Simulation summary

1. monoclinic VAl₂Cl₈ (space group C2/c, No. 15), neutral vacant Al site, 44-atom host supercell: HSE06+D3(BJ) calculated energy gap between occupied and unoccupied states 1.631 eV, total magnetic moment per cell 9 Bohr magnetons, maximum site-projected spin moment 2.600 Bohr magnetons
2. monoclinic K₂BeO₂ (space group P2₁/c, No. 14), O-site N (next to 1 Be), 1-in-16 replacement: DD-RSH-CAM (remark: doubtful) calculated largest gap near EF 5.521 eV